Simulation summary

Crystal & Symmetry & Case & Functional & Remark & Result & experimental value \\
\hline
silica & P2$_{1}$, no. 4 & - & PBEsol & doubtful: it includes the strain energy of another functional's geometry & heat of formation -2.88 eV per atom & SiO2 (alpha, P3121): formation enthalpy -910.94 kJ/mol (298 K) \\
(100)-oriented NiCuSrAs$_{2}$ surface & I$\bar{4}$m2, no. 119 & 4.1 Å film & PBE & - & vacuum work function 3.61 eV & - \\
RuMoSi & F$\bar{4}$3m, no. 216 & - & r2SCAN & - & heat of formation -0.29 eV per atom & - \\
Na$_{2}$TeO & P31m, no. 157 & substitutional N on the O site ($\mathrm{N_{O}}$) (next to 3 Na and 1 Te), 16.7% N & PBEsol & doubtful: the moment doesn't fit the electron count, so bands are partly filled on this k-mesh & calculated E$_{gap}$ (HOMO-LUMO) 0.000 eV & - \\
(0001)-oriented alpha-titanium surface & P6$_{3}$/mmc, no. 194 & 16.2 Å film & MACE-MPA-0 (machine-learned potential) & - & specific surface energy 1.87 J/m^2 & Ti (P63/mmc): mean surface energy 1.7 J/m² \\
C15 V$_{2}$Ta & Fd$\bar{3}$m, no. 227 & neutral vanadium vacancy ($\mathrm{Vac_{V}}$), 24-atom cell & r2SCAN & doubtful & D(E) averaged from about 0.4 eV below to about 0.4 eV above E$_{F}$ 0.987 states/eV per atom & - \\
ordered Si$_{0.5}$Ge$_{0.5}$ & Pmma, no. 51 & - & HSE06@PBE & - & calculated minimum vertical band gap 1.180 eV & - \\
ordered Sn$_{0.625}$Si$_{0.375}$ & P$\bar{4}$3m, no. 215 & - & GFN1-xTB (tight binding) & - & mean atomic volume 28.9 Å³/atom & - \\